{"compound": "HfGe2SiO8", "space_group": "No. 12", "system": "Sn substituting for Ge (Sn_Ge), 1 in every 4 substituted", "method": "DFT (LDA)", "computed widest gap in the density of states around EF [eV]": 2.102, "computed E_LUMO − E_HOMO [eV]": 2.102}
{"compound": "Be2Si2PAs3", "space_group": "No. 5", "method": "HLE17", "computed widest gap in the density of states around EF [eV]": 1.935, "computed E_LUMO − E_HOMO [eV]": 1.935}
{"compound": "BiO2", "space_group": "No. 52", "method": "hybrid DFT (HSE06)", "computed widest gap in the density of states around EF [eV]": 2.207, "computed E_LUMO − E_HOMO [eV]": 2.207, "experiment": "BiO2 (monoclinic, C2/c): optical gap 2.0 eV (powder, UV-Vis diffuse reflectance)"}
{"compound": "Al2InSc4N7", "space_group": "No. 8", "system": "neutral vacant Sc site (Va_Sc) (site 4 of 4), 42-site supercell", "method": "hybrid DFT (HSE06)", "computed widest gap in the density of states around EF [eV]": 1.520, "computed E_LUMO − E_HOMO [eV]": 0.000, "maximum local spin moment [μB]": 0.591}